Computed values

## near-interface C_Si centre for SiO2 on the polar faces of 4H-SiC, interface model 3, 4.7 Å into the amorphous SiO2 from interface 1, the Si face, (0001), of 4H-SiC against SiO2, at a site bonded to 4 O
TASK results
remark: one site in one model; shallow levels aren't counted
most stable charge state from the VBM to the CBM of 4H-SiC: 0.00 e